We ran DFT (r2SCAN) on a Ga atom (bonded to 4 O; 3.16 Å from the defect) at an O vacancy holding one H (charge +1; as H on metal; the missing O was bonded to 2 Ga and 1 Zn; nearest metals Ga at 1.5 Å, Ga at 2.1 Å, Zn at 2.3 Å, Ga at 3.3 Å and Ga at 3.4 Å) in amorphous Ga-Zn-O with Ga:Zn = 1:1 (remark: such values missed their lab check; a learned potential made the glass) and found that its C_Q(⁷¹Ga) is 16.3 MHz and its electric field gradient asymmetry parameter is 0.39.
When a Ga atom (bonded to 5 O at 1.85 to 1.99 Å) in amorphous In-Ga-O with In:Ga = 1:5 (quenched structure 8, no defects) is calculated with r2SCAN with semicore states (remark: such values missed their lab check; a learned potential made the glass; the sign means little, as η is near 1), the C_Q(⁷¹Ga) is -19.4 MHz.
When a Ga atom (bonded to 5 O; to 4 O without the defect; 3.90 Å from the defect) at interstitial H (charge -1; as H on metal; nearest metals Ga at 1.6 Å, Ga at 1.8 Å, Ga at 3.3 Å, Ga at 3.3 Å and Ga at 3.4 Å) in am-Ga<sub>2</sub>O<sub>3</sub> is calculated with HSE06 on r2SCAN geometries (remark: such values missed their lab check; a learned potential made the glass; usually not the lowest form at this charge), the C_Q(⁷¹Ga) is 23.2 MHz.
When a Ga atom (bonded to 5 O; 2.11 Å from the defect) at an O vacancy (charge +2; the missing O was bonded to 2 In and 1 Ga; nearest metals Ga at 2.1 Å, In at 2.2 Å, In at 2.4 Å, Ga at 2.9 Å and Ga at 3.4 Å) in amorphous In-Ga-O with In:Ga = 1:2 is calculated with DFT (r2SCAN) (remark: such values missed their lab check; a learned potential made the glass; the sign means little, as η is near 1), the C_Q(⁷¹Ga) is 7.1 MHz and the electric field gradient asymmetry parameter is 0.91.
We ran HSE06 on r2SCAN geometries on a Ga atom (bonded to 5 O; 3.92 Å from the defect) at interstitial H (charge -1; as H on metal; nearest metals In at 1.8 Å, In at 2.0 Å, Ga at 3.2 Å, Zn at 3.3 Å and Ga at 3.5 Å) in amorphous indium gallium zinc oxide with an atomic ratio of In:Ga:Zn = 3:1:1 (remark: such values missed their lab check; a learned potential made the glass; usually not the lowest form at this charge) and found that its C_Q(⁷¹Ga) is -21.6 MHz.
We ran r2SCAN with semicore states on a Ga atom (bonded to 4 O at 1.80 to 1.90 Å) in amorphous In-Ga-Zn oxide (In:Ga:Zn = 1:3:2) (defect-free, quenched sample 6) (remark: such values missed their lab check; a learned potential made the glass; the sign means little, as η is near 1) and found that its C_Q(⁷¹Ga) is -17.1 MHz.
When a Ga atom (bonded to 5 O; 3.30 Å from the defect) at an O vacancy holding one H (charge +1; as H on metal; the missing O was bonded to 2 Ga and 1 Zn; nearest metals Ga at 1.7 Å, Zn at 2.0 Å, Ga at 2.5 Å, Zn at 2.9 Å and Ga at 3.1 Å) in amorphous Ga-Zn oxide (Ga:Zn = 2:1) is calculated with HSE06 on r2SCAN geometries (remark: such values missed their lab check; a learned potential made the glass; includes a lasting rearrangement of the glass), the C_Q(⁷¹Ga) is 18.0 MHz.
When a Ga atom (bonded to 3 O and 1 H; to 4 O without the defect; 1.73 Å from the defect) at an O vacancy holding two H (charge +2; as one H on metal and a hydroxyl; the missing O was bonded to 3 Ga; nearest metals Ga at 1.8 Å, Ga at 1.8 Å, Ga at 2.5 Å, Ga at 3.3 Å and Ga at 3.4 Å) in amorphous Ga-Zn oxide (Ga:Zn = 5:1) is calculated with DFT (r2SCAN) (remark: such values missed their lab check; a learned potential made the glass), the C_Q(⁷¹Ga) is 26.3 MHz and the electric field gradient asymmetry parameter is 0.79.
When a Ga atom (bonded to 6 O; 3.44 Å from the defect) at interstitial H (charge -1; as H on metal; nearest metals Ga at 1.6 Å, Zn at 1.8 Å, Ga at 2.8 Å, Ga at 2.9 Å and Ga at 3.0 Å) in amorphous indium gallium zinc oxide with an atomic ratio of In:Ga:Zn = 1:4:1 is calculated with HSE06 on r2SCAN geometries (remark: such values missed their lab check; a learned potential made the glass; usually not the lowest form at this charge), the C_Q(⁷¹Ga) is 19.3 MHz.
We ran r2SCAN with semicore states on a Ga atom (bonded to 4 O at 1.82 to 1.89 Å) in amorphous Ga-Zn-O with Ga:Zn = 1:5 (quenched structure 4, no defects) (remark: such values missed their lab check; a learned potential made the glass) and found that its C_Q(⁷¹Ga) is 19.9 MHz.
When a Ga atom (bonded to 5 O; 2.63 Å from the defect) at interstitial H (charge -1; as H on metal; nearest metals Zn at 1.6 Å, Ga at 1.8 Å, Ga at 2.6 Å, Ga at 3.2 Å and In at 3.2 Å) in amorphous indium gallium zinc oxide with an atomic ratio of In:Ga:Zn = 1:2:1 is calculated with HSE06 on r2SCAN geometries (remark: such values missed their lab check; a learned potential made the glass; usually not the lowest form at this charge; includes a lasting rearrangement of the glass), the C_Q(⁷¹Ga) is -17.9 MHz.
When a Ga atom (bonded to 4 O; 3.55 Å from the defect) at interstitial H (charge -1; as a hydroxyl; nearest metals In at 2.4 Å, Zn at 2.4 Å, In at 2.5 Å, Ga at 2.6 Å and In at 3.1 Å) in amorphous In-Ga-Zn oxide (In:Ga:Zn = 3:2:1) is calculated with DFT (r2SCAN) (remark: such values missed their lab check; a learned potential made the glass; metals trap two of the electrons, and in HSE06 such forms are almost never as stable as charge +1), the C_Q(⁷¹Ga) is 21.2 MHz and the electric field gradient asymmetry parameter is 0.73.
We ran DFT (r2SCAN) on a Ga atom (bonded to 4 O; 3.53 Å from the defect) at an O vacancy (charge 0; the missing O was bonded to 1 In and 2 Ga; nearest metals Ga at 1.5 Å, In at 2.1 Å, Ga at 2.1 Å, In at 3.0 Å and In at 3.5 Å) in amorphous In-Ga-O with In:Ga = 2:1 (remark: such values missed their lab check; a learned potential made the glass; the sign means little, as η is near 1) and found that its C_Q(⁷¹Ga) is 12.1 MHz and its electric field gradient asymmetry parameter is 0.92.
We ran LAK on r2SCAN geometries on a Ga atom (bonded to 4 O; 3.41 Å from the defect) at an O vacancy holding one H (charge +1; as H on metal; the missing O was bonded to 1 In and 2 Ga; nearest metals Ga at 1.8 Å, In at 1.9 Å, Ga at 2.8 Å, Ga at 3.3 Å and Ga at 3.4 Å) in amorphous indium gallium zinc oxide with an atomic ratio of In:Ga:Zn = 2:3:1 (remark: such values missed their lab check; a learned potential made the glass) and found that its C_Q(⁷¹Ga) is 21.9 MHz.
When a Ga atom (bonded to 4 O; 3.95 Å from the defect) at an O vacancy with one H 2.7 Å away (charge -1; as H on metal; the missing O was bonded to 1 In and 2 Zn; the metals nearest to the vacant site are Zn at 1.2 Å, Zn at 1.8 Å, In at 2.3 Å, Ga at 2.9 Å and Ga at 2.9 Å) in am-InGaZnO<sub>4</sub> is calculated with LAK on r2SCAN geometries (remark: such values missed their lab check; a learned potential made the glass; metals trap two of the electrons, and in HSE06 such forms are almost never as stable as charge +1), the C_Q(⁷¹Ga) is 14.1 MHz.
We ran DFT (r2SCAN) on a Ga atom (bonded to 4 O; to 5 O without the defect; 2.56 Å from the defect) at interstitial H (charge -1; as a hydroxyl; nearest metals Ga at 2.4 Å, In at 2.5 Å, In at 2.6 Å, Ga at 2.6 Å and Ga at 2.8 Å) in amorphous In-Ga-O with In:Ga = 1:1 (remark: such values missed their lab check; a learned potential made the glass; it may ionize in a larger cell; metals trap two of the electrons, and in HSE06 such forms are almost never as stable as charge +1; includes a lasting rearrangement of the glass; the sign means little, as η is near 1) and found that its C_Q(⁷¹Ga) is 13.4 MHz and its electric field gradient asymmetry parameter is 0.94.
When a Ga atom (bonded to 4 O at 1.87 to 1.94 Å) in amorphous indium gallium zinc oxide with an atomic ratio of In:Ga:Zn = 2:1:3 (quenched structure 4, no defects) is calculated with r2SCAN with semicore states (remark: such values missed their lab check; a learned potential made the glass), the C_Q(⁷¹Ga) is 19.1 MHz.
When a Ga atom (bonded to 4 O at 1.80 to 1.89 Å) (the 3rd highest in coupling of 3 such) in amorphous indium gallium zinc oxide with an atomic ratio of In:Ga:Zn = 1:1:2 (quenched structure 8, no defects) is calculated with r2SCAN with semicore states (remark: such values missed their lab check; a learned potential made the glass), the C_Q(⁷¹Ga) is -21.2 MHz.
We ran DFT (r2SCAN) on a Ga atom (bonded to 4 O; 3.01 Å from the defect) at interstitial H (charge +1; as a hydroxyl; nearest metals Ga at 2.5 Å, Zn at 2.5 Å, Zn at 2.8 Å, Ga at 3.0 Å and Zn at 3.3 Å) in amorphous Ga-Zn-O with Ga:Zn = 1:2 (remark: such values missed their lab check; a learned potential made the glass; includes a lasting rearrangement of the glass) and found that its C_Q(⁷¹Ga) is -8.3 MHz and its electric field gradient asymmetry parameter is 0.62.
When a Ga atom (bonded to 5 O at 1.85 to 2.02 Å) in amorphous indium gallium zinc oxide with an atomic ratio of In:Ga:Zn = 1:3:6 (quenched structure 5, no defects) is calculated with LAK on r2SCAN geometries (remark: such values missed their lab check; a learned potential made the glass), the C_Q(⁷¹Ga) is -16.7 MHz.
We ran DFT (r2SCAN) on a Ga atom (bonded to 4 O; to 5 O without the defect; 2.37 Å from the defect) at an O vacancy (charge +2; the missing O was bonded to 1 In, 2 Ga and 1 Zn; nearest metals Zn at 2.2 Å, Ga at 2.3 Å, Ga at 2.4 Å, In at 2.5 Å and Zn at 3.4 Å) in amorphous indium gallium zinc oxide with an atomic ratio of In:Ga:Zn = 3:1:2 (remark: such values missed their lab check; a learned potential made the glass) and found that its C_Q(⁷¹Ga) is -18.7 MHz and its electric field gradient asymmetry parameter is 0.52.
When a Ga atom (bonded to 4 O; 3.82 Å from the defect) at interstitial H (charge -1; as H on metal; nearest metals Zn at 1.6 Å, Zn at 1.9 Å, In at 2.0 Å, Zn at 2.2 Å and In at 3.4 Å) in amorphous In-Ga-Zn oxide (In:Ga:Zn = 5:1:6) is calculated with HSE06 on r2SCAN geometries (remark: such values missed their lab check; a learned potential made the glass; usually not the lowest form at this charge), the C_Q(⁷¹Ga) is -6.8 MHz.